First-principles data

When La7Os4C9 (space group C2/m, no. 12) is calculated with DFT-r2SCAN, the DOS at EF is 0.32 per eV per atom. We ran DFT-r2SCAN on K2Zn3RhF12 (space group C2/m) and found that its DOS at EF is 0.22 per eV per atom. We ran DFT-r2SCAN on Sc4Pt2Zn5 (space group P2/m, no. 10) and found that its DOS at EF is 0.54 per eV per atom. We ran DFT-r2SCAN on NiCuZnGa (space group P4mm, no. 99) and found that its DOS at EF is 0.33 per eV per atom. We ran DFT-r2SCAN on Ba4Cd3Tl (space group I4/mmm, no. 139) and found that its DOS at EF is 0.74 per eV per atom. When UPS (space group P4/nmm) is calculated with DFT-r2SCAN, the DOS at EF is 0.46 per eV per atom. When Ba2SrCaPt (space group P4/mmm, no. 123) is calculated with DFT-r2SCAN, the DOS at EF is 0.72 per eV per atom. We ran DFT-r2SCAN on Y2NiRh4B4 (space group Fmmm, no. 69) and found that its DOS at EF is 0.37 per eV per atom. We ran DFT-r2SCAN on La3Au2In3 (space group P-62m, no. 189) and found that its DOS at EF is 0.62 per eV per atom. We ran DFT-r2SCAN on Ta4W5Mo4 (space group C2/m, no. 12) and found that its DOS at EF is 0.42 per eV per atom. When La2Mg4RhAg (space group Amm2, no. 38) is calculated with DFT-r2SCAN, the DOS at EF is 0.52 per eV per atom. When La2Fe3Ni (space group R-3m, no. 166) is calculated with DFT-r2SCAN, the DOS at EF is 1.11 per eV per atom. When Sr2Au4ZnAl3 (space group P-4m2, no. 115) is calculated with DFT-r2SCAN, the DOS at EF is 0.48 per eV per atom. We ran DFT-r2SCAN on Sc11Fe4 (space group Fm-3m, no. 225) and found that its DOS at EF is 0.59 per eV per atom. When Rh4PdB2 (space group Ima2) is calculated with DFT-r2SCAN, the DOS at EF is 0.92 per eV per atom. We ran DFT-r2SCAN on Y2TiIr4Ge3 (space group P-4m2, no. 115) and found that its DOS at EF is 0.51 per eV per atom. When Sc4PtAg3 (space group P4/mmm, no. 123) is calculated with DFT-r2SCAN, the DOS at EF is 0.66 per eV per atom. We ran r2SCAN+rVV10 on Sr2CaPd4Bi3 (space group P-4m2, no. 115) and found that its DOS at EF is 0.45 per eV per atom. We ran DFT-r2SCAN on Ba2Ir3ZnSn4 (space group P-4m2, no. 115) and found that its DOS at EF is 0.69 per eV per atom. We ran DFT-r2SCAN on ThAg5 (space group F-43m, no. 216) and found that its DOS at EF is 0.62 per eV per atom. When Mg4Ga2Sn3 (space group P-1, no. 2) is calculated with DFT-r2SCAN, the DOS at EF is 0.34 per eV per atom. We ran r2SCAN+rVV10 on C9H13EuN4O9 (space group P-1) and found that its DOS at EF is 0.15 per eV per atom. When Y4Sc2Zn3C3 (space group C2/c, no. 15) is calculated with DFT-r2SCAN, the DOS at EF is 0.62 per eV per atom. We ran DFT-r2SCAN on Tb2Ir3Ge5 (space group Ibam) and found that its DOS at EF is 0.34 per eV per atom. We ran DFT-r2SCAN on YZrCu6 (space group Pmm2, no. 25) and found that its DOS at EF is 0.63 per eV per atom. When Y2InSn (space group P21/m, no. 11) is calculated with DFT-r2SCAN, the DOS at EF is 0.68 per eV per atom. We ran DFT-r2SCAN on YMnGe3 (space group P63/mmc, no. 194) and found that its DOS at EF is 0.41 per eV per atom. We ran DFT-r2SCAN on ScMgAg3 (space group Cmcm, no. 63) and found that its DOS at EF is 0.51 per eV per atom. We ran DFT-r2SCAN on Mn2FeIr (space group I-4m2, no. 119) and found that its DOS at EF is 0.41 per eV per atom. We ran DFT-r2SCAN on CaPd4Si4 (space group P42/nmc, no. 137) and found that its DOS at EF is 0.30 per eV per atom. We ran DFT-r2SCAN on PTeO5 (space group Pnma, no. 62) and found that its DOS at EF is 0.090 per eV per atom. When Sc2AgAu4Al (space group R-3m) is calculated with DFT-r2SCAN, the DOS at EF is 0.46 per eV per atom.